Simulation summary

MnBi2Cs2S5(101) surface (Pnma), top layer S, then Mn by r2SCAN+rVV10 → outer atoms move out from slab middle (S) 0.02 Å
MnNiO2F2(110) surface (P2/c), top layer F, then O by r2SCAN+U → outer atoms move out from slab middle (F) -0.10 Å